Calculated properties

clean Si(111)-2×2 with adatoms, band of the symmetric Si-H stretch of SiH3 bonded to Si (one mode per cell) at the reacting site after the step SiH4(g) → SiH3* + H* (at an adatom and the nearest rest atom (bare Si and bare Si)), 1.5 nm² cell by r2SCAN+rVV10 (remark: the product may have lower forms) → harmonic wavenumber 2190 cm-1, anharmonic wavenumber (Morse estimate) 2112 cm-1, harmonic wavenumber with D in place of H 1557 cm-1
amorphous SiO2 with 4.1 OH per nm², band of the bend of OH bonded to Si (mixed with the Si-O stretch of OH bonded to Si; motion of the slab's own bonds; one mode per cell) at the reacting site after the step O-H* + (O)2HfCl2* → (O)3HfCl* + HCl (earlier: HfCl4 binds at O-H and loses Cl as HCl, then the grafted group loses Cl as HCl to another O-H), 1.5 nm² cell by rev-vdW-DF2 (remark: such values missed their lab check in r2SCAN+rVV10; one small patch, and a learned potential made the glass; the product may have lower forms; less sure, as it couples to atoms that were held) → harmonic wavenumber 828 cm-1